Pt ad-cluster of 2 atoms on Cu(100), lowest form found, unreacted with the surface by DFT (PBEsol) (remark: the same calculation in r2SCAN+rVV10 missed its lab check) => cluster binding energy per atom vs. separated adatoms on the surface (positive = bound) 0.15 eV, dissociation energy for loss of one atom as an isolated adatom 0.30 eV, formation energy per atom with respect to bulk metal 0.68 eV
cluster of 2 Sb atoms on α-cristobalite SiO2(101) with 4.9 surface F per nm², lowest form found, unreacted with the surface by DFT (PBEsol) (remark: the same calculation in r2SCAN+rVV10 missed its lab check) => cluster binding energy per atom vs. separated adatoms on the surface (positive = bound) 1.75 eV, dissociation energy for loss of one atom as an isolated adatom 3.50 eV, E_b = (E_slab + n E_atom − E_cluster/slab)/n 1.78 eV
a 4-atom Mo cluster on hydroxylated α-Al2O3(0001), with 15.3 bridging OH per nm², lowest form found, unreacted with the surface by DFT (PBEsol) (remark: the same calculation in r2SCAN+rVV10 missed its lab check; rests on an intact structure that is metastable against reacting with the surface) => cluster binding energy per atom vs. separated adatoms on the surface (positive = bound) 3.15 eV, dissociation energy for loss of one atom as an isolated adatom 4.30 eV
Ru ad-cluster of 5 atoms on Rh(111), lowest form found, unreacted with the surface by r2SCAN+rVV10 (remark: this method missed its lab check; the slab's magnetism may be an artefact) => cluster binding energy per atom vs. separated adatoms on the surface (positive = bound) 0.74 eV, dissociation energy for loss of one atom as an isolated adatom 0.90 eV, formation energy per atom with respect to bulk metal 1.34 eV, E_b = (E_slab + n E_atom − E_cluster/slab)/n 5.33 eV, energy required to break up into separate 3- and 2-atom clusters on the surface 1.62 eV